Calculated properties

When GeTe2 in Fdd2 is calculated with r2SCAN+rVV10, the nearest neighbours (Ge–Te) is 2.58 Å.
When MgMn4O8 in P-1, triclinic is calculated with r2SCAN+U, the nearest neighbours (Mn–O) is 1.88 Å and the nearest neighbours (Mg–O) is 2.07 Å.
When Tl3Y(PO4)2 in P-3m1, trigonal is calculated with r²SCAN, the nearest neighbours (P–O) is 1.52 Å, the nearest neighbours (Y–O) is 2.24 Å and the nearest neighbours (Tl–O) is 2.58 Å.
We ran r2SCAN+rVV10 on C14H10CuN4O6S2 in P-1, triclinic and found that its nearest neighbours (N–S) is 1.70 Å and its nearest neighbours (Cu–O) is 1.94 Å.
We ran r²SCAN on Li2PmNpO6 in R-3, rhombohedral and found that its nearest neighbours (Li–O) is 1.97 Å, its nearest neighbours (Np–O) is 2.01 Å and its nearest neighbours (Pm–O) is 2.36 Å.
We ran r²SCAN on Pd2ZnAl4 in P4/mmm and found that its nearest neighbours (Pd–Al) is 2.53 Å and its nearest neighbours (Zn–Al) is 2.69 Å.
When Pd2CuAl in I4/mmm, tetragonal is calculated with r²SCAN, the nearest neighbours (Pd–Al) is 2.62 Å and the nearest neighbours (Pd–Cu) is 2.62 Å.
We ran r2SCAN+U on NiMn3O8 in R-3m, rhombohedral and found that its nearest neighbours (Ni–O) is 1.87 Å and its nearest neighbours (Mn–O) is 1.90 Å.